Computed values

With transition-state theory on r2SCAN+rVV10 (no better than guessing on published processes), we obtain for the initial uptake of trimethylaluminium after the inhibitor bis(dimethylamino)dimethylsilane (100 Pa; a layer with a one-molecule gap in each cell wherever it stays) on clean tungsten (110) versus OH-terminated amorphous SiO<sub>2</sub> (4.1 OH/nm²) (precursor pressure of 10 Pa) (remark: this method missed its lab check on sticking probabilities; first steps on ideal surfaces, not a film's selectivity; one patch of a glass that a learned potential made; the slab has a lower form; this approach missed its lab check on selectivity; uptake on SiO2 may be too high; uptake on W(110) may be too high) a log10 of the ratio of the uptake rate on W(110) to that on SiO<sub>2</sub> at 150 °C of 0.4, a log10 of the ratio of the uptake rate on W(110) to that on SiO<sub>2</sub> at 250 °C of 1.1 and a log10 of the ratio of the uptake rate on W(110) to that on SiO<sub>2</sub> at 350 °C of 1.6.